First-principles data

Within DFT (PBEsol), a (100)-oriented surface of Pb2SSe (space group P4/nmm) (slab thickness = 8.6 Å) is found to have a surface energy σ of 0.3 J m-2.

Within PET-OMat-S+D3(BJ) (machine-learned potential), the (11-20) surface of CdHgSTe (space group R3m) (6.5 Å film) is found to have a surface energy σ of 0.3 J m-2.